Calculated properties

## Ca2Cu2SbAs (space group P-6m2)
r2SCAN results
electronic DOS in a window of about ±0.2 eV centered on the Fermi energy: 0.132 states/eV per atom

## ZrPdF6 (space group R-3, no. 148)
r2SCAN results
softest optical mode frequency at q = 0 (negative if unstable): -26.86 cm^-1

## Al2B2PAs3 (space group Cm)
MACE-MPA-0+D3(BJ) (machine-learned potential) results
polycrystalline transverse sound velocity: 3.041 km/s
elastic-constant Debye temperature TD: 392.1 K

## YBa2AsO6 (space group Fm-3m, no. 225)
SOGGA results
volume per atom: 13.5 Å³/atom

## AgMo4 (space group I4/m, no. 87)
rev-vdW-DF2 results
remark: doubtful: it includes the strain energy of another functional's geometry
formation energy from the elements: 0.35 eV/atom

## Co2CuAgO4 (space group P-6m2, no. 187), at the lattice parameters of AgCuFe2O4
AM05+SOC results
calculated energy gap: 0.18 eV

## In5P2As2Sb (space group Cm)
GFN1-xTB (tight binding) results
remark: without LO-TO splitting
ω_max(Γ): 333 cm^-1

## Li2Ti (space group P6/mmm, no. 191)
HSE06 results
remark: without LO-TO splitting
ω_max(Γ): 382 cm^-1